r²SCAN+rVV10 run on ordered Rb₀.₅Cs₀.₅Au₂As (No. 22) finished: volume = 33.4 Å³ per atom
PET-OMat-S (machine-learned potential) run on MnFe₄Ni intermetallic (No. 38) finished: volume = 11.5 Å³ per atom
r2SCAN run on zincblende beryllium selenide (No. 216) finished: volume = 17.2 Å³ per atom
r²SCAN+rVV10 run on La5Ag4Cu (P4/mmm) finished: volume = 26.5 Å³ per atom